Computed values

| compound | space group | case | functional | remark | result |
|---|---|---|---|---|---|
| Cu₂CdGeSSe₃(010) surface | Cm | 4.0 Å film | DFT (PBEsol) | - | electron affinity 4.08 eV |
| Hf2GaAl3 | R-3m | Zr substituting for Hf, 1 in 8 | hybrid DFT (HSE06) | - | density of states within about 0.4 eV of the Fermi level 0.252 states/eV per atom |
| tetragonal Cd<sub>4</sub>MnS<sub>5</sub> | I-4, #82 | phosphorus at the sulfur position (P<sub>S</sub>) (next to 3 Cd and 1 Mn), 1 in 15 | r²SCAN+rVV10 | - | calculated widest gap near the Fermi level 0.728 eV; calculated gap between filled and empty levels 0.157 eV |
| cubic K<sub>2</sub>NbSnO<sub>6</sub> | Fm-3m, #225 | - | OFR2 | - | density of states within about 0.4 eV of the Fermi level 0.498 states/eV per atom |
| Ti2NbRh3 | P4/mmm | (110) surface, 6.2 Å film | rMS-RPBEl | doubtful: it includes the strain energy of another functional's geometry | surface energy 2.06 J/m² |
| rhombohedral Ca<sub>4</sub>N<sub>2</sub>BrI | R-3m, #166 | - | DFT (r2SCAN) | - | lattice constant a 3.756 Å; lattice constant c 42.35 Å |
| tetragonal SrZnSb<sub>2</sub>(100) surface | I4/mmm, #139 | 10.9 Å film | HISS | doubtful: it includes the strain energy of another functional's geometry | surface energy 0.64 J/m² |
| cubic WRu<sub>2</sub>Zn(110) surface | Fm-3m, #225 | 8.6 Å film | DFT (r2SCAN) | - | calculated band gap 0.00 eV |